DFT results

LDA predicts that MgPbP2 (#122) has a mean electron effective mass of 0.05 m_e.

MS1 gives ordered In0.5Ga0.5P0.25As0.25Sb0.5 (#38) a volume of 28 Å³/atom.

PET-MAD-S 1.6 (machine-learned potential) predicts that Au8Ge (#139) (remark: without LO-TO splitting) has a highest zone-center phonon frequency of 114 cm-1.

PBEsol predicts that Ba4AsTe2Br (I4/mmm) (on the lattice of Ba4SbTe2Br) has a theoretical band gap of 0.7 eV.

r2SCAN+SOC gives PbSnS2 (#38) (remark: doubtful) a mean electron effective mass of 0.23 m_e.

r2SCAN predicts that BaHfSb2O8 (#164) (remark: doubtful) has a hole mass (harmonic mean over directions) of 2.697 m_e.

r2SCAN predicts that Sc4Si2N (I4/mmm) has a density of 3.269 g/cm³, a mean distance to the nearest neighbour of 2.368 Å, a lattice constant a of 4.228 Å, a lattice constant c of 14.21 Å and a mean distance from the Si site to its 9 nearest neighbours of 2.935 Å.

r2SCAN-L gives Si5S6 (C2/m) (+1.6% uniaxial strain along [100]) a density of states within about 0.4 eV of the Fermi level of 0.298 states/eV per atom.

r2SCAN predicts that Rh4Ru5 (#139) has a density of states within about 0.2 eV of the Fermi level of 0.970 states/eV per atom.

revTPSS gives HfTiAsB (P63mc) (on the lattice of HfTiAsP) a theoretical band gap of 0.0 eV.

PET-OMat-S (machine-learned potential) gives In3BP2As2 (#35) (remark: without LO-TO splitting) a highest zone-center phonon frequency of 543 cm-1.

MACE-MPA-0 (machine-learned potential) predicts that VAl4 (Im-3m) has a formation energy of 0.1 eV/atom.